Calculated properties

amorphous InGaZnO4, In atom (neighbours O at 2.06, 2.12, 2.15, 2.20 and 2.31 Å; nearest metal In at 3.27 Å; 4.99 Å from the defect) at an O vacancy (charge +1; the missing O was bonded to 1 In and 3 Zn; nearest metals Zn at 1.9 Å, Zn at 2.0 Å, In at 2.2 Å, Zn at 2.4 Å and Ga at 3.4 Å) by HSE06 on r2SCAN geometries (remark: not checked against measurements; a learned potential made the glass; it may ionize in a larger cell; this method's Ga and In couplings were 30 to 70% too small in two measured radicals; the isotropic part lacks core polarization; this form is never the stable one in HSE06) => ¹¹⁵In Fermi contact hyperfine coupling 233 MHz, A_min(¹¹⁵In) (hyperfine principal value of smallest magnitude) 230 MHz, ¹¹⁵In hyperfine interaction along the principal axis of second-strongest coupling 231 MHz, ¹¹⁵In hyperfine interaction along the principal axis of strongest coupling 238 MHz